| compound | case | theory | remark | permeation activation energy EP (maximum along the most favorable pathway through the glass, measured from the free gas) [eV] | diffusion activation energy ED (maximum along the most favourable pathway through the glass, measured from the most stable site) [eV] |
|---|---|---|---|---|---|
| SiO2 in the amorphous state | one Kr atom, passing through a ring of 7 Si and 7 O at one periodic cell's bottleneck, centred 2.11 Å from the nearest atom of the undisturbed structure, closest contact 2.77 Å between Kr of the gas and O of the glass | rev-vdW-DF2 on r2SCAN+rVV10 geometries | not checked against measurements; a learned potential made the glass | 1.48 | 1.66 |